With r²SCAN+rVV10, we obtain for BaCaAg2As2 (01-12) in P-3m1 (top layer Ag, then As) a surface energy per unit area of 0.87 J/m2.
With HSE06, we obtain for Mg_Al in AlV3O9 in C2/c a (1-/1+) defect level above the top of the valence band of 0.79 eV and a (1-/1+) defect level below the bottom of the conduction band of 3.11 eV.
With r²SCAN with HSE06 band edges, we obtain for V_O in Ba8In8O19 in Cm (site 4b at 0.22 0.11 0.26) (remark: further charges may be stable; Its formation energy is below zero at every Fermi level, so either the crystal takes up this defect in bulk, or a competing phase that would limit it isn't listed) a N_unpaired (q = +2) of 0.00, a N_unpaired (q = +1) of 1, a N_unpaired (q = 0) of 0.00 and a N_unpaired (q = -2) of 0.00.
With r²SCAN, we obtain for Na3La9O3(BO3)8 (10-10) in P-62m (top layer half a layer of O, then 2 La) an energy of occupied surface states above the valence band maximum of 0.34 eV, an unoccupied surface-state depth (E_c − E_ss) of 0.40 eV and a mean of the two principal surface stresses (tension positive) of -0.7 N/m.
With r²SCAN+rVV10, we obtain for the (001) surface plane of cotunnite (PbCl2) in Pnma (top layer Cl, then Pb) a calculated energy gap at the surface of 4.00 eV.
With HSE06, we obtain for the (0001) surface of ScAl3C3 in P63/mmc (ending in half a plane of Sc over C, from the bulk band edges) an EA of 0.99 eV.
Calculations on ZnVO3 (010) in Cmcm (top layer O, then ZnV, from the bulk band edges) with HSE06 yield an E_vac − E_VBM of 7.83 eV.
With r²SCAN+rVV10, we obtain for CaSb2O4 in C2/m a shortest Sb–O bond length of 1.91 Å and a shortest Ca–O bond length of 2.30 Å.
Calculations on La3Te4 (100) in I-43d (top layer half a layer of La, then 2 Te) with r²SCAN+rVV10 yield a surface energy per unit area of 0.75 J/m2.
Calculations on Zr3Co2CuAl3 (11-21) in P-62m (top layer 2 Co, then 2 Zr and, on the other side, top layer CuAl, then Zr) with r²SCAN yield a mean E_surf of 1.96 J/m2 and a half the trace of the mean surface stress tensor (tensile positive) of 1.6 N/m.
Calculations on O_As in FeSi4As4 in P1 (site 1a at 0.76 0.66 0.57) with r²SCAN with HSE06 band edges yield a N_unpaired (q = +1) of 0.00, a N_unpaired (q = 0) of 1 and a N_unpaired (q = -1) of 0.00.
With r²SCAN, we obtain for Mn3Co (101) in I4/mmm (top layer half a layer of Mn, then Mn, Mn and Co) a work function Φ of 4.00 eV.
Calculations on As on Te's site next to a vacancy of Cd in zinc-blende CdTe in F-43m with HSE06 (remark: the host may rearrange around As_Te–v_Cd(-1); As_Te–v_Cd can rearrange into a lower defect) yield a pair binding energy (positive if bound) for Fermi energy at mid-gap of -0.01 eV.
With r²SCAN, we obtain for tetragonal Pb3O4 (100) (top layer Pb (out of PbO2), then 2 O (out of PbO2) and Pb, from the bulk band edges) an EA of 3.40 eV.
With r²SCAN+rVV10, we obtain for the (100) surface of Ba2SnSbSe5 in Cmc21 (ending in half a plane of Ba2SnSbSe5 over Ba2SnSbSe5) an out-of-plane displacement of outer barium atoms (positive away from the slab centre) of -0.44 Å, an out-of-plane displacement of outer antimony atoms (positive away from the slab centre) of -0.60 Å and an out-of-plane displacement of outer tin atoms (positive away from the slab centre) of 0.20 Å.
Calculations on a random alloy of Hg0.114Zn0.886Se in F-43m with HSE06 yield a calculated E_g of 2.05 eV.